Simulation summary

reaction Ir(MeCp)(chd)* → Ir(chd)* + (MeCp)* on Ir(211) precovered with 7.7 NH per nm², 1.82 nm² cell, chd: 1,3-cyclohexadiene
functional: optB88-vdW//rev-vdW-DF2
remark: the same calculation in rev-vdW-DF2 missed its lab check on clean surfaces' barriers; the barrier may be far too high, as the path may not begin at the reactant's lowest pose; it binds differently on the clean surface
transition-state energy relative to that on the clean surface, both referenced to the gas phase: 2.84 eV

decomposition of CH3OH* to CH2OH* + H* over Rh(211) in the presence of coadsorbed cyclopentadienyl (Cp) at 1.7 nm⁻², lateral cell area: 1.78 nm²
functional: rev-vdW-DF2
remark: this method missed its lab check on clean surfaces' barriers; the search may have missed a lower arrangement of the layer; the clean surface's cell may differ in width
transition-state energy relative to that on the clean surface, both referenced to the gas phase: 0.17 eV

the reaction Ru(CH3)Cp(CO)2* → Ru(CH2)Cp(CO)2* + H* on Ru(0001) precovered with 10.1 O per nm², 1.59 nm² cell
functional: RPBE//rev-vdW-DF2
remark: the clean surface was searched harder than the layer; it binds differently on the clean surface
transition-state energy relative to that on the clean surface, both referenced to the gas phase: 1.92 eV

decomposition of N2H4* to NH2NH* + H* over Mo(321) in the presence of coadsorbed cyclopentadienyl (Cp) at 2.4 nm⁻², lateral cell area: 1.67 nm²
functional: RPBE//rev-vdW-DF2
remark: the layer has a lower arrangement that the search missed; the clean surface's cell may differ in width
transition-state energy relative to that on the clean surface, both referenced to the gas phase: 0.30 eV